{"compound": "Bi2Au3Mg8", "space_group": "Cmmm, orthorhombic", "system": "neutral Mg vacancy (11-fold site), cell size N_atoms = 26", "method": "DFT (PBEsol)", "DOS within ~0.4 eV of EF [states/eV per atom]": 0.328}
{"compound": "VKCl6", "space_group": "F-43m, cubic", "system": "neutral Cl vacancy, cell size N_atoms = 32", "method": "r2SCAN meta-GGA", "total spin magnetic moment of the cell [μ_B]": 1, "largest atomic spin magnetic moment [μ_B]": 0.717}
{"compound": "Ir4La2AsP3", "space_group": "P-4m2, tetragonal", "system": "Ga dopant on an As site, 1 in every 4 substituted", "method": "MS0", "remark": "doubtful: it includes the strain energy of another functional's geometry", "energy of substitution [eV]": 0.3}
{"compound": "VTa2NbC4", "space_group": "I-4m2", "system": "neutral Nb vacancy, 32-atom cell", "method": "v2-sregTM", "DOS within ~0.4 eV of EF [states/eV per atom]": 0.361}
{"compound": "4Hb-tantalum(IV) selenide", "space_group": "P63/mmc, hexagonal", "system": "O dopant on a Se site (site 2 of 2), 1 in every 24 substituted", "method": "MS-PBEl", "DOS within ~0.4 eV of EF [states/eV per atom]": 0.530}
{"compound": "Mo2Nb2Zr", "system": "(001)-oriented film, about 9 Å thick, orientation given in the ordered crystal's axes, with chromium in place of the outermost molybdenum", "method": "HSE06 hybrid DFT", "remark": "doubtful", "work function [eV]": 4.0}
{"compound": "RhPd5", "space_group": "P4/mmm", "system": "(101) surface, 10.6 Å film", "method": "HSE06 hybrid DFT", "work function [eV]": 4.8}
{"compound": "ScPbIO6", "space_group": "P312", "system": "(11-20) surface, 10.7 Å film", "method": "HSEsol", "VBM depth below vacuum [eV]": 8.0}
{"compound": "AlCr8Zr3", "space_group": "P3m1, trigonal", "system": "neutral Zr vacancy (next to 12 Cr and 4 Zr), supercell size: 36 atoms, reference: pure elements", "method": "mBEEF", "remark": "doubtful: it includes the strain energy of another functional's geometry", "defect formation enthalpy ΔHf [eV]": 4.3}
{"compound": "Mo3B2", "space_group": "P4/mbm, tetragonal", "system": "Mg dopant on a Mo site (12-fold site), 1 in every 18 substituted", "method": "r2SCAN meta-GGA", "DOS within ~0.4 eV of EF [states/eV per atom]": 0.461}
{"compound": "Sc3ZnAl3Si2", "space_group": "P-62m", "system": "(10-10) surface, 17.4 Å film", "method": "DFT (PBEsol)", "work function [eV]": 3.4}
{"compound": "Ta3Mo", "space_group": "I4/mmm", "method": "PET-OMAD-S (machine-learned potential)", "volume per atom [Å^3/atom]": 17}
{"compound": "HfTiV2O8", "space_group": "Cmmm", "system": "(100) surface, 9.7 Å film", "method": "r2SCAN+rVV10", "DOS within ~0.2 eV of EF [states/eV per atom]": 0.092, "spin polarization P close to the Fermi level [%]": 100, "largest atomic spin magnetic moment [μ_B]": 0.913}
{"compound": "Hf3TiS5Se3", "system": "neutral Hf vacancy (site 2 of 3) in a sheet, 36-atom cell", "method": "DFT (PBEsol)", "remark": "doubtful", "E_vac − E_CBM [eV]": 5.1}
{"compound": "tantalum diarsenide", "space_group": "I4/mmm, tetragonal", "method": "DFT (PBEsol)", "volume per atom [Å^3/atom]": 16}
{"compound": "SnLa(001) slab", "space_group": "Cmcm, orthorhombic", "system": "d_slab = 6.6 Å", "method": "r2SCAN meta-GGA", "work function [eV]": 3.0}